DFT results

Task: estimate the r²SCAN molecular dynamics result for one impact of a neutral 50 eV Ar atom on clean TiN(100) (incident at 75° from the normal, on a line that passes 1.63 Å from N at the top and 1.45 Å from Ti 0.2 Å below the top, slab at 0 K) (remark: one trajectory, not a mean).
Answer: final Ek(remaining atoms) at t = 213 fs 1.81 eV, final potential energy gain after 213 fs 1.46 eV and time-integrated power lost through damping to the surrounding solid at the end of the 213 fs trajectory 1.04 eV

Task: estimate the PW6B95-D3(BJ)//ωB97X-D3(BJ) (ωB97X-V for some structures) result for the gas-phase oxygen transfer Ru(cymene) + N2O → RuO(cymene) + N2 (cymene: p-cymene) (remark: the same calculation in ωB97M-V missed its lab check on activation energies; a far lower saddle may exist).
Answer: H(TS) − H(separated reactants) at 298 K for triplet step 1 of 2 -21.7 kJ/mol

Task: estimate the r²SCAN on r²SCAN+rVV10 geometries result for a free-standing (001) film of 6 cation layers cut from antipolar orthorhombic (Pbca) HfO2 (indexed on a 10.0 × 5.2 × 5.0 Å cell, bare, doped with 1 Ti for Hf per 52 Å² cell, dopants in the second cation layer) (remark: the same calculation in r2SCAN+rVV10 missed its lab check).
Answer: ΔE_seg(Ti) referenced to the slab centre (favourable if < 0) -0.032 eV per Ti

Q: What does LAK on r²SCAN geometries give for an O atom (bonded to 2 In and 1 Zn; 1.73 Å from the defect) at interstitial H (charge -1; as a hydroxyl; nearest metals Zn at 2.5 Å, In at 2.8 Å, In at 3.0 Å, In at 3.1 Å and Zn at 3.2 Å) in a-InGaZnO (In:Ga:Zn = 2:1:2) (remark: such values missed their lab check; a learned potential made the glass; metals trap two of the electrons, and in HSE06 such forms are almost never as stable as charge +1)?
A: The ¹⁷O NMR quadrupolar coupling parameter C_Q is 2.79 MHz.

Task: estimate the rev-vdW-DF2 result for the reaction Ni(dmap)2* → Ni(CH3N(CH3)CH2C(CH3)O)(dmap)* + H* on Al-terminated NiAl(100) (dmap: 1-dimethylamino-2-propoxide) (remark: this method missed its lab check; a bond is so stretched that an adsorbate may be little more than its pieces; the barrier may be too low, as DFT didn't follow the whole path).
Answer: activation energy from the adsorbed reactant 1.18 eV

Q: What does HSE06-D3(BJ)//r²SCAN+rVV10 give for the reaction SiH2Cl* + H* → SiH2* + HCl(g) (elimination from an adsorbed fragment; the group's Cl leaves with the other site's H) at two bonded surface atoms (Si-SiH2Cl and C-H) on 4H-SiC(11-20) passivated with hydrogen except at the sites involved (1.07 nm² cell) (remark: its k-points omit Γ, so the gap may be too wide; the reference surface relaxed to a lower form)?
A: The E_LUMO of the reacted slab vs. vacuum (any gas-phase product removed) is -1.67 eV.

Q: What does HSE06 on r²SCAN geometries give for the nearest metal to an H on metal at an O vacancy holding one H (charge +1) in a-InGaZnO (In:Ga:Zn = 1:2:1) (remark: such values missed their lab check; a learned potential made the glass; some sites include a lasting rearrangement of the glass)?
A: The max abs(C_Q) of ⁷¹Ga for 18 sites with Ga as that atom is 33.5 MHz, the SD (1σ) of absolute ⁷¹Ga C_Q values (18 Ga sites) is 8.5 MHz, the mean magnitude of the ⁷¹Ga quadrupole coupling constant C_Q over the 15 sites bonded to 3 O and 1 H is 22.0 MHz and the mean magnitude of the ⁷¹Ga quadrupole coupling constant C_Q over the 3 sites bonded to 4 O and 1 H is 18.9 MHz.

Task: estimate the HSE06 ΔSCF on r²SCAN+rVV10 geometries result for a V atom (in ClOV; bonded to O and Cl, and to 2 O of the surface) of the adsorbed product of the step O-VOCl2* + H → O-VOCl* + HCl (earlier: VOCl3 binds at O-H and loses Cl as HCl) on α-cristobalite SiO2(101) surface with 4.9 single silanol groups per nm² (coverage 0.61 per nm²) (remark: its lab check passed, but had no case like this; its calibration, in a metal, may not carry over; the product may have lower forms; less sure, as electrons probably drifted into a level that the hole pulls down; about the mean of a spin-split line; less sure for a transition metal in a compound).
Answer: V 2p3/2 BE (vs. E_vac of the adsorbate-free surface, one-point calibration to experiment) 522.20 eV

Task: estimate the PBEsol on HSE06 geometries result for the Ga–Si complex (Ga_{Al}–Si_{Al}) in theta-aluminium oxide in C2/m (charge 0, spin 1/2, on the Al site with 4 O at a mean 1.77 Å and the Al site with 4 O at a mean 1.77 Å, about C1 symmetry, nucleus: Ga with 4 O at 1.84 to 1.95 Å, part of the defect, 2.56 Å from the atom with the most spin) (remark: this charge is never the stable one).
Answer: ⁶⁹Ga quadrupole coupling constant 24.5 MHz and local spin population from Voronoi analysis 0.221 electrons

Task: estimate the r²SCAN+rVV10 result for a Cl atom (in Cl3Si; bonded to Si) of reacted SiCl4 (split into Cl3Si (on Cu) and Cl (on Cu)) on Cu(100) (clean surface) (coverage 0.99 per nm²) (remark: other products may be lower).
Answer: internuclear distance of the chlorine-silicon bond 2.06 Å and vertical offset Δz from the highest non-H atom of the pre-adsorption surface 3.7 Å

Q: What does PBEsol on HSE06 geometries give for Si on Al's site next to Ti on Al's site in wurtzite AlN in P63mc (charge +1, spin 1/2, about C1 symmetry, nucleus: Ti with 4 N at 1.95 to 2.06 Å, part of the defect and with the most spin)?
A: The local spin population from Voronoi analysis is 0.793 electrons.

Q: What does hybrid DFT (HSE06) give for Cu on the Ge site in rutile germanium oxide in P4_2/mnm (charge +1, spin 2, about C2v symmetry, nucleus: O with 3 Ge at 1.86 to 1.93 Å, 4.45 Å from the atom with the most spin, mean of 4 alike)?
A: The principal component of A(¹⁷O) with the smallest absolute value is 0.56 MHz, the intermediate-magnitude principal value of the ¹⁷O hyperfine tensor is 0.62 MHz, the largest-magnitude principal value of the ¹⁷O hyperfine tensor is -3.56 MHz and the core contribution to the ¹⁷O Fermi contact term is 1.02 MHz.